We ran rev-vdW-DF2 on tungsten molybdenum oxide (W3MoO8) (Imm2) and found that its ΔH_f is -2.08 eV/atom. We ran r²SCAN on ScInN2 (P4/mmm) and found that its ΔH_f is -1.03 eV/atom. When cubic TiPbO3 (started as Pmmm) is calculated with LDA, the ΔH_f is -2.57 eV/atom. Measurements on TiPbO3 (macedonite, P4mm) find a formation enthalpy of -1198.7 kJ/mol (298.15 K). When calcium cobalt arsenide (CaCo2As2) (I4/mmm) is calculated with SCAN (remark: doubtful: it includes the strain energy of another functional's geometry), the ΔH_f is -0.64 eV/atom. We ran rev-vdW-DF2 on ScInAsCl (R3m) and found that its ΔH_f is -0.93 eV/atom. When SnGe5 (P21) is calculated with PET-MAD-S 1.6 (machine-learned potential), the ΔH_f is 0.21 eV/atom. When copper manganese gallium telluride (Cu2MnGaTe4) (I-4) is calculated with PET-OMat-S (machine-learned potential), the ΔH_f is -0.20 eV/atom. When strontium aluminum titanium oxide (SrAl2TiO6) (Imm2) is calculated with GGA-PBE, the ΔH_f is -2.83 eV/atom. We ran vdW-DF-C09 on the Lu-Ag-In compound LuAg2In (Fm-3m) (remark: doubtful: it includes the strain energy of another functional's geometry) and found that its ΔH_f is -0.33 eV/atom. When indium gallium antimonide (InGaSb2) (P3m1) is calculated with MACE-MPA-0 (machine-learned potential), the ΔH_f is -0.13 eV/atom. We ran PBE+D3 on indium mercury oxide (InHgO) (Cmme) and found that its ΔH_f is -0.17 eV/atom. We ran GGA-PBE on calcium tin zirconium oxide (CaSnZr2O6) (P4/mmm) and found that its ΔH_f is -2.71 eV/atom. We ran GGA-PBE on lanthanum indium tin germanide (La4InSnGe4) (P4/m) and found that its ΔH_f is -0.79 eV/atom. We ran rev-vdW-DF2 on ZrPt2Se6 (P-3m1) and found that its ΔH_f is -0.71 eV/atom. We ran GGA-PBE on the Fe-Pt-Ni compound FePtNi2 (P4mm) and found that its ΔH_f is -0.07 eV/atom. When PbNa2NP (P4/mmm) is calculated with GGA-PBE, the ΔH_f is 0.32 eV/atom. When PbSi2C2Sn (P3m1) is calculated with PET-OMat-S (machine-learned potential) (remark: doubtful: it includes the strain energy of another functional's geometry), the ΔH_f is 0.08 eV/atom. When Ga2InBN4 (P3m1) is calculated with PET-OMat-S (machine-learned potential), the ΔH_f is -0.16 eV/atom. We ran vdW-DF-C09 on Ge2SbGaTe5 (P3m1) (remark: doubtful: it includes the strain energy of another functional's geometry) and found that its ΔH_f is -0.16 eV/atom. We ran r²SCAN on K3BiCl6 (Fm-3m) and found that its ΔH_f is -1.74 eV/atom. We ran GGA-PBE on GaIn4As2P3 (I-4m2) and found that its ΔH_f is -0.26 eV/atom. We ran GGA-PBE on the Ir-Co-Al compound IrCoAl2 (P4/mmm) and found that its ΔH_f is -0.75 eV/atom. When GeAl (Cmmm) is calculated with GGA-PBEsol, the ΔH_f is 0.15 eV/atom. When sodium titanium manganese oxide (NaTi6Mn2O13) (R-3) is calculated with PBE+U, the ΔH_f is -3.00 eV/atom. When SrBaOSe (P4/mmm) is calculated with LDA, the ΔH_f is -2.19 eV/atom. When BiPO5 (Cc) is calculated with PBE+D3(BJ) (remark: doubtful: it includes the strain energy of another functional's geometry), the ΔH_f is -1.49 eV/atom. When nickel selenide (NiSe) (P4/nmm) is calculated with rev-vdW-DF2, the ΔH_f is -0.22 eV/atom. Measurements on NiSe (phase not stated) find a formation enthalpy of -74.9 kJ/mol (298 K). We ran GGA-PBE on WGeSi2O8 (Pm) and found that its ΔH_f is -2.12 eV/atom. We ran r2SCAN+D3(BJ)-ATM on CuScAsCl (R3m) (remark: doubtful: it includes the strain energy of another functional's geometry) and found that its ΔH_f is -0.84 eV/atom. We ran GGA-PBE on In2SbAs (Ima2) (remark: doubtful: it includes the strain energy of another functional's geometry) and found that its ΔH_f is -0.15 eV/atom. When Pb2CdF6 (I4/mmm) is calculated with GGA-PBE, the ΔH_f is -2.21 eV/atom. We ran WC on bismuth ruthenium oxide (BiRuO3) (R3c) (remark: doubtful: it includes the strain energy of another functional's geometry) and found that its ΔH_f is -0.99 eV/atom.